Calculated properties

r²SCAN run on CeScNi2Ge2 (P-3m1, #164) finished: E_form = -0.8 eV atom⁻¹